## YSc3Al2N6 (P2/m), neutral V_Al defect, 24-site supercell
rSCAN results
net spin magnetic moment per cell: 2.937 μB
largest local magnetic moment (spin contribution): 0.437 μB

## LiVF6 (C2/m), neutral v_F defect (site 1 of 2), 32-site supercell
PBEsol+U results
remark: doubtful: the cell isn't fully relaxed
net spin magnetic moment per cell: 1 μB
largest local magnetic moment (spin contribution): 0.953 μB

## Hf2Sn2S5Se3 (P3m1), Al substituting for Sn (next to 3 S and 3 Se), 1 in 6
HSE06+D3(BJ) results
remark: doubtful
net spin magnetic moment per cell: 0.000 μB
largest local magnetic moment (spin contribution): 0.020 μB

## HgCoC4N4Se4 (I-4), B_C defect, 12.5% B substitution
BLYP+U results
net spin magnetic moment per cell: 7 μB
largest local magnetic moment (spin contribution): 2.791 μB

## BaCrP2O7 (P-1), Au_Cr defect, 1/4 substitution
LDA+U results
net spin magnetic moment per cell: 11 μB
largest local magnetic moment (spin contribution): 3.804 μB

## SnGe3Si2N8 (C2/m), neutral V_Ge defect (6-fold site), 28-site supercell
PBEsol+D3(BJ) results
remark: doubtful: the moment doesn't fit the electron count, so bands are partly filled on this k-mesh
net spin magnetic moment per cell: 2.491 μB
largest local magnetic moment (spin contribution): 0.313 μB

## H2Ti6O13 (C2/m), neutral Ti vacancy (site 2 of 3), 42-atom cell
LDA results
remark: doubtful: the moment doesn't fit the electron count, so bands are partly filled on this k-mesh
net spin magnetic moment per cell: 2.899 μB
largest local magnetic moment (spin contribution): 0.761 μB

## CsNa2H2F (Immm), neutral F vacancy, 30-atom cell
GGA-PBEsol results
net spin magnetic moment per cell: 1 μB
largest local magnetic moment (spin contribution): 0.024 μB

## trirutile NiTa2O6, Fe_Ni defect, 1/4 substitution
r²SCAN results
net spin magnetic moment per cell: 10 μB
largest local magnetic moment (spin contribution): 3.680 μB

## K2VBr6 (Fm-3m), neutral v_K defect, 36-site supercell
HSE results
net spin magnetic moment per cell: 3.159 μB
largest local magnetic moment (spin contribution): 1.113 μB

## kesterite Cu2ZnGeS4 (I-4), Pd_Zn defect, 1/5 substitution
r2SCAN+rVV10 results
net spin magnetic moment per cell: 1.936 μB
largest local magnetic moment (spin contribution): 0.606 μB

## Rb2Ag4S3 (C2/m), Pb_Ag defect (8-fold site), 12.5% Pb substitution
r²SCAN results
remark: doubtful
net spin magnetic moment per cell: 0.200 μB
largest local magnetic moment (spin contribution): 0.034 μB

## MgCd2Zn4O7 (Cm), neutral V_Cd defect (site 2 of 2), 42-site supercell
r²SCAN results
net spin magnetic moment per cell: 2 μB
largest local magnetic moment (spin contribution): 0.105 μB

## diamond-cubic Ge (Fd-3m), substitutional vanadium dopant, 1/54 substitution
r²SCAN results
remark: doubtful: the moment doesn't fit the electron count, so bands are partly filled on this k-mesh
net spin magnetic moment per cell: 2.575 μB
largest local magnetic moment (spin contribution): 2.040 μB

## ilmenite NiTiO3 (R-3), Pb substituting for Ti, 1 in 8
TASK results
remark: not the ground state
net spin magnetic moment per cell: 16 μB
largest local magnetic moment (spin contribution): 1.685 μB

## MgTa3Fe8 (P3m1), neutral V_Ta defect (next to 12 Fe and 4 Ta), 36-site supercell
GGA-PBEsol results
remark: doubtful: the cells may be in different spin or electronic states, so their differences needn't come from the stated change
net spin magnetic moment per cell: 24.54 μB

## langasite Ba3Fe3Si2NbO14, B_Si defect, 1/4 substitution
r2SCAN+rVV10 results
remark: not the ground state
net spin magnetic moment per cell: 29 μB
largest local magnetic moment (spin contribution): 3.855 μB

## Ga7AlP4As4 (R3m), Cd substituting for Ga (site 2 of 7), 14.3% Cd
vdW-DF results
remark: doubtful: the k-mesh, or the interpolation on it, may be too coarse
net spin magnetic moment per cell: 0.137 μB
largest local magnetic moment (spin contribution): 0.096 μB

## TeOSe (P2_1/m), Sb_Se defect, 1/8 substitution
GGA-PBEsol results
net spin magnetic moment per cell: 1 μB
largest local magnetic moment (spin contribution): 0.662 μB

## VTe2 (P-6m2), neutral v_V defect (site 3 of 3), 36-site supercell
HSE06+D3(BJ) results
net spin magnetic moment per cell: 11.91 μB
largest local magnetic moment (spin contribution): 1.679 μB

## Y2HfO5 (C2/c), Ta_Hf defect, 1/4 substitution
r2SCAN+D3(BJ) results
net spin magnetic moment per cell: 1 μB
largest local magnetic moment (spin contribution): 0.403 μB

## BaCaRu2O8 (P-1), N_O defect (4-fold site), 1/24 substitution
r2SCAN+D3(BJ) results
net spin magnetic moment per cell: 11 μB
largest local magnetic moment (spin contribution): 0.912 μB

## WCl4 (C2/m), neutral Cl interstitial, 40-atom cell
optB88-vdW results
net spin magnetic moment per cell: 0.934 μB
largest local magnetic moment (spin contribution): 0.281 μB

## Sr2AlNbO6 (Fm-3m), Ni substituting for Nb, 1 in 4
TM results
remark: doubtful
net spin magnetic moment per cell: 0.000 μB
largest local magnetic moment (spin contribution): 0.000 μB

## Al2O3 (Pbcn), V substituting for Al, 12.5% V
WC results
net spin magnetic moment per cell: 2 μB
largest local magnetic moment (spin contribution): 1.746 μB

## MgCu2O4 (Imma), neutral V_Cu defect (6-fold site), 28-site supercell
HSE results
remark: doubtful
net spin magnetic moment per cell: 7 μB
largest local magnetic moment (spin contribution): 0.942 μB

## Sr3ScRhO6 (R-3c), Pd substituting for Rh, 1 in 4
GGA-PBEsol results
net spin magnetic moment per cell: 1 μB
largest local magnetic moment (spin contribution): 0.522 μB

## Li2SiO3 (Cmc2_1), Al_Si defect, 1/6 substitution
r²SCAN results
net spin magnetic moment per cell: 1 μB
largest local magnetic moment (spin contribution): 0.362 μB

## cubic BaFeO3 (Pm-3m), B_O defect, 1/24 substitution
WC results
remark: doubtful: the result may owe much to the strain of another method's geometry
net spin magnetic moment per cell: 33.53 μB
largest local magnetic moment (spin contribution): 3.765 μB

## Mg3Cd2HgS6 (Cm), neutral V_Mg defect (site 2 of 3), 36-site supercell
GGA-PBEsol results
remark: doubtful: the moment doesn't fit the electron count, so bands are partly filled on this k-mesh
net spin magnetic moment per cell: 1.723 μB
largest local magnetic moment (spin contribution): 0.213 μB

## B-Nb2O5 (C2/c), Zr substituting for Nb, 1 in 8
optB86b-vdW results
net spin magnetic moment per cell: 0.999 μB
largest local magnetic moment (spin contribution): 0.496 μB

## Ca3InN3 (P6_3/m), neutral V_In defect, 28-site supercell
PBEsol+D3(BJ) results
net spin magnetic moment per cell: 3 μB
largest local magnetic moment (spin contribution): 0.696 μB